Simulation summary

Formula; Space group; Case; Method; Result
3C-SiC; F-43m, cubic; (111) in-plane biaxial strain of +1.5%; MEAM (force field); "elastic strain energy 6.475 meV per atom; average in-plane stress (tensile positive) 6.569 GPa"
ordered Ba0.5Sr0.5Te; P4/mmm, tetragonal; +2% [001] uniaxial strain; r2SCAN; "elastic strain energy 3.383 meV per atom; uniaxial stress (tension positive) 1.313 GPa"
ordered In0.25Ga0.75P0.75As0.25; Amm2, orthorhombic; +1% [001] uniaxial strain, lateral dimensions fixed; MACE-MPA-0+D3(BJ) (machine-learned potential); "elastic strain energy 0.802 meV per atom; uniaxial stress (tension positive) 1.140 GPa"
ordered GaP0.25As0.5Sb0.25; I-4, tetragonal; -1% [110] uniaxial strain; SevenNet-0 (machine-learned potential); "elastic strain energy 0.469 meV per atom; uniaxial stress (tension positive) -0.629 GPa"
GaInO3; Cmc21, orthorhombic; +1.5% [100] uniaxial strain, lateral dimensions fixed; MACE-MPA-0+D3(BJ) (machine-learned potential); "elastic strain energy 1.963 meV per atom; uniaxial stress (tension positive) 3.247 GPa"
AuSn2; R-3m; +2.25% shear strain between [11-20] and [0001]; PET-OMat-S (machine-learned potential); "elastic strain energy 0.124 meV per atom; shear stress 0.069 GPa"
ordered Cd0.75Zn0.25S0.75Te0.25; Pm, monoclinic; (010) in-plane biaxial strain of -0.5%; LDA; "elastic strain energy 0.339 meV per atom; average in-plane stress (tensile positive) -0.443 GPa"
Mo5Ta; Cmmm, orthorhombic; (001) in-plane biaxial strain of +1%; PET-OMAD-S (machine-learned potential); "elastic strain energy 3.255 meV per atom; average in-plane stress (tensile positive) 3.284 GPa"
PtAg2F6; R-3, rhombohedral; +2.25% [1-100]/[0001] shear strain; PET-MAD-S 1.6 (machine-learned potential); "elastic strain energy 0.224 meV per atom; shear stress 0.236 GPa"
YScAl2N4; P2/m; +3.6% biaxial strain in the (001) plane, other dimensions held; mBEEF; "elastic strain energy 42.60 meV per atom; average in-plane stress (tensile positive) 17.25 GPa"
Si2N2O; Cmc21; +4.5% biaxial strain in the (001) plane; PET-OMAD-S (machine-learned potential); "elastic strain energy 52.81 meV per atom; average in-plane stress (tensile positive) 15.38 GPa"
SnPbSe2; P4/mmm, tetragonal; (001) biaxial strain, ε∥ = +1.6%, ε⊥ = 0; BEEF-vdW; "elastic strain energy 5.284 meV per atom; average in-plane stress (tensile positive) 1.719 GPa"